chalcopyrite copper gallium ditelluride [I-42d], neutral Cu vacancy defect (VCu) by r²SCAN => change in net magnetic moment per vacancy 0.00 μ_B
Ni9LiO10 [P-1], neutral O vacancy defect (VO) by r²SCAN => change in net magnetic moment per vacancy 2.09 μ_B
SnPtSb [P2/m], neutral Sb vacancy defect (VSb) by r²SCAN => change in net magnetic moment per vacancy 0.00 μ_B
mullite-type Ga4Bi2O9, neutral Bi vacancy defect (VBi) by r²SCAN => change in net magnetic moment per vacancy 1 μ_B
Gd2SiO5 [P21/c], neutral O vacancy by r²SCAN => change in net magnetic moment per vacancy 0.00 μ_B
CuMn6(P3O10)(P2O7)2 [P21/m], neutral O vacancy by r2SCAN+U => change in net magnetic moment per vacancy 0.00 μ_B
Rb3Au3I8 [C2/c], neutral I vacancy by r2SCAN+rVV10 => change in net magnetic moment per vacancy 1 μ_B
GaCr3N [P-4m2], neutral N vacancy defect (VN) by r²SCAN => change in net magnetic moment per vacancy 0.00 μ_B
CdAg2GeTe3Se [Cm], neutral Te vacancy defect (VTe) by r2SCAN+rVV10 => change in net magnetic moment per vacancy 0.00 μ_B
AgSrTeF [P4/nmm], neutral Ag vacancy defect (VAg) by r²SCAN => change in net magnetic moment per vacancy 0.00 μ_B
MoTaN2 [Pmmn], neutral N vacancy defect (VN) by r²SCAN => change in net magnetic moment per vacancy 0.00 μ_B
Ag2GeTe2S [Cmc21], neutral Ag vacancy by r2SCAN+rVV10 => change in net magnetic moment per vacancy 0.00 μ_B
Zr2Sc3N4 [C2/m], neutral N vacancy defect (VN) by r²SCAN => change in net magnetic moment per vacancy 0.00 μ_B
GaZnPt [Pnma], neutral Ga vacancy defect (VGa) by r²SCAN => change in net magnetic moment per vacancy 0.00 μ_B
ZnPd3Sr4 [Pmm2], neutral Sr vacancy defect (VSr) by r2SCAN+rVV10 => change in net magnetic moment per vacancy 0.00 μ_B
WNiCa2O6 [P2_1/c], neutral Ni vacancy defect (VNi) by r2SCAN+U => change in net magnetic moment per vacancy 0.00 μ_B
GaCdCuS3 [C222_1], neutral S vacancy defect (VS) by r²SCAN => change in net magnetic moment per vacancy 0.00 μ_B
Au4KCs12 [Im-3], neutral K vacancy defect (VK) by r²SCAN => change in net magnetic moment per vacancy 0.00 μ_B
brannerite-type thorium titanate, neutral Ti vacancy defect (VTi) by r²SCAN => change in net magnetic moment per vacancy 0.00 μ_B
Al5CuPtBa [Imm2], neutral Ba vacancy defect (VBa) by r²SCAN => change in net magnetic moment per vacancy 0.00 μ_B
Zn2CdMgO4 [I-42m], neutral O vacancy defect (VO) by r²SCAN => change in net magnetic moment per vacancy 0.00 μ_B
AlMn4V3 [Im-3m], neutral Mn vacancy defect (Va_Mn) by r²SCAN => change in net magnetic moment per vacancy -3.24 μ_B
Mg3Ag2 [R-3m], neutral Mg vacancy by r²SCAN => change in net magnetic moment per vacancy 0.00 μ_B
V2NaO4 [Pnma], neutral O vacancy defect (Va_O) by r²SCAN => change in net magnetic moment per vacancy 2 μ_B